DFT (r2SCAN) run on nitrogen on the oxygen site with added hydrogen near the interface of a-HfO2 on a-In3GaZn2O8, 6.4 Å into the a-In3GaZn2O8 from interface 1 (remark: one site in one model; not checked against measurements) finished: binding energy of H relative to interstitial H at 6.3 Å into the amorphous In3GaZn2O8, positive for bound, E_F at the a-In3GaZn2O8 CBM = 1.00 eV